TM predicts that ordered HfSe₁.₈Te₀.₂ [P3m1] (+2% (0001) biaxial strain) has a density of states N(E) averaged over approximately E_F ± 0.4 eV of 0.176 states/eV per atom.
DFT (PBEsol) gives HfRh₆Ga [P4/mmm] a density of states N(E) averaged over approximately E_F ± 0.2 eV of 0.825 states/eV per atom.
HSE06 hybrid DFT predicts that Mn₃Co₃Ni₂ [Immm] ((100)-plane biaxial strain: +3%, cell clamped out of plane) has a density of states N(E) averaged over approximately E_F ± 0.2 eV of 0.503 states/eV per atom, a spin polarisation of the electronic states near the Fermi level of -60.10 % and a largest atomic spin magnetic moment of 3.681 μ_B.
HSE06+D3(BJ) gives TiSnTaS₆ [R3] (+0.8% (0001) biaxial strain) a calculated VBM–CBM gap of 0.00 eV.